{"formula": "tetragonal Mn₂RhPt", "sg": "I4/mmm, tetragonal", "xc": "DFT-r2SCAN", "reflectance dip wavelength [nm]": 410, "reflectance at the dip [%]": 58}
{"formula": "cubic V₃Zn₂N", "sg": "P4₁32, cubic", "xc": "DFT-r2SCAN", "plasma frequency ωp [eV]": 1.41, "r.m.s. Fermi speed [×10⁵ m/s]": 1.76, "ρ0 × λ [×10⁻¹⁶ Ω m²]": 46.1}
{"formula": "LiPaCS", "sg": "R-3m", "xc": "DFT-r2SCAN", "convex hull distance ΔE_hull [meV atom⁻¹]": 4, "E_coh [eV atom⁻¹]": 5.85, "density ρ [g cm⁻³]": 6.95, "SOC-corrected formation energy [eV atom⁻¹]": -1.238}
{"formula": "Ag7CuF12", "sg": "R-3", "xc": "DFT-r2SCAN", "density ρ [g cm⁻³]": 6.09}